{"compound": "theta-NTa", "space_group": "P-6m2", "system": "-0.75% biaxial strain parallel to (10-10)", "method": "PET-MAD-S 1.6 (machine-learned potential)", "remark": "without LO-TO splitting", "top zone-centre optical mode [cm-1]": 519}
{"compound": "Sc2HfTe4", "space_group": "Cmmm", "system": "-1% biaxial strain in the (001) plane", "method": "r2SCAN", "longest Te bond length in the first coordination shell [angstrom]": 2.940, "out-of-plane strain normal to (001) [%]": 0.579}
{"compound": "GeNi2PdPtSi", "space_group": "P4mm", "system": "-2.4% axial strain in the [110] direction", "method": "HSE06", "D(E) averaged from about 0.2 eV below to about 0.2 eV above EF [states/eV per atom]": 0.120, "E_strain [meV per atom]": 6.397, "uniaxial normal stress (compression negative) [GPa]": -6.751}
{"compound": "K2BiOF5", "space_group": "I4mm", "method": "PBEsol", "formation energy [eV/atom]": -2.1}
{"compound": "wurtzite MgSe", "space_group": "P63mc", "method": "PBEsol+D3(BJ)", "min. optical phonon freq. at Γ (imag. as negative) [cm-1]": 50.50, "mean electronic dielectric constant ε∞": 4.728, "direction-averaged n(0)": 2.174, "signed birefringence (nε − nω)": 0.033, "experimental value": "MgSe (phase not stated): refractive index = 2.44 (at 589 nm); MgSe (rock salt, Fm-3m): electronic permittivity = 5.9"}
{"compound": "AgAlSe3SiTe", "space_group": "P1", "method": "r2SCAN", "maximum phonon frequency at Γ (simulation cell) [cm-1]": 403.1, "energy relative to the composition-weighted average of AgAlSiTe4 and AgAlSiSe4 in their I-4 forms [meV per atom]": 10.30}
{"compound": "ordered AlP0.25As0.5Sb0.25", "space_group": "P-4m2", "method": "HISS", "computed Eg^dir [eV]": 1.903}
{"compound": "As2LaPt2Sr", "space_group": "P-3m1", "method": "PBEsol", "intrinsic resistivity at 300 K [μΩ·cm]": 25}